Computed values

| compound | system | method | remark | result |
|---|---|---|---|---|
| thermal ALD of Ti5Si3 on Si/Ti-terminated Ti5Si3(0001) from TiCpCl3, then Si2Cl6, then H2 | doses: 10 Pa for 2 s then 100 Pa for 10 s then 100 Pa for 10 s, with 5 s purges | a mean-field microkinetic model on RPBE//rev-vdW-DF2 (worse than guessing on published processes) | this model missed its lab check; the model has no sink for the precursor's carbon, so any that stays limits growth; some by-products' volatility is assumed; no growth of Ti5Si3, with solid TiC favoured; that may be false, as this functional puts deposition too far uphill | net Si atom uptake per ALD cycle at 400 °C -0.028 atoms/nm²; net Ti atom uptake per ALD cycle at 400 °C -0.046 atoms/nm² |
| thermal ALD of TiSi on Si-terminated TiSi(210) (axes b < c < a) from Ti(CH3)2Cp2, then SiHCl3, then H2 | doses: 10 Pa for 2 s then 100 Pa for 10 s then 100 Pa for 10 s, with 5 s purges | a mean-field microkinetic model on rev-vdW-DF2 (worse than guessing on published processes) | this model missed its lab check; growth from the precursor alone may be false; the model has no sink for the precursor's carbon, so any that stays limits growth; some by-products' volatility is assumed; no growth of TiSi, with solid TiC favoured; that may be false, as this functional puts deposition too far uphill | net Si atom uptake per ALD cycle at 100 °C 0.00 atoms/nm²; net Ti atom uptake per ALD cycle at 100 °C 0.00 atoms/nm²; net Si atom uptake per ALD cycle at 200 °C 0.00 atoms/nm²; net Ti atom uptake per ALD cycle at 200 °C 0.00 atoms/nm² |
| thermal ALD of TiSi2 on Si-terminated C49-TiSi2(021) (axes a < c < b) from TiBr4, then SiH3N(CH3)2 | doses: 10 Pa for 2 s then 100 Pa for 10 s, with 5 s purges | a mean-field microkinetic model on optB88-vdW//rev-vdW-DF2 (worse than guessing on published processes) | this model missed its lab check; some by-products' volatility is assumed; no growth of TiSi2, with solid C favoured; that may be false, as this functional puts deposition too far uphill | net Si atom uptake per ALD cycle at 400 °C 0.29 atoms/nm²; net Ti atom uptake per ALD cycle at 400 °C 0.15 atoms/nm² |